DFT results

| formula | case | method | remark | result |
|---|---|---|---|---|
| α-quartz SiO2 | F_O-F_O complex, charge -1, spin 1/2, about C1 symmetry, nucleus: O with 2 Si at 1.59 to 1.68 Å, 3.71 Å from the atom with the most spin | PBEsol on HSE06 geometries | this charge is never the stable one | ¹⁷O hyperfine coupling (Axx + Ayy + Azz)/3 -49.1 MHz; anisotropic part b of the ¹⁷O hyperfine interaction (A∥ = a_iso + 2b) -8.01 MHz; ¹⁷O quadrupolar coupling constant CQ -4.51 MHz; N↑ − N↓ in the atom's Voronoi cell 0.057 electrons |
| m-HfO2 | Mg_Hf, charge -1, spin 1/2, about C1 symmetry, nucleus: O with 2 Hf at 1.98 to 2.00 Å and 1 Mg at 2.13 Å, 2.77 Å from the atom with the most spin | HSE | this charge is never the stable one | ¹⁷O hyperfine coupling (Axx + Ayy + Azz)/3 -3.13 MHz; anisotropic part b of the ¹⁷O hyperfine interaction (A∥ = a_iso + 2b) -4.02 MHz; ¹⁷O quadrupolar coupling constant CQ 1.17 MHz; electric field gradient asymmetry parameter 0.05; N↑ − N↓ in the atom's Voronoi cell 0.021 electrons; s contribution to the site's PAW-sphere spin magnetisation 0.001 electrons |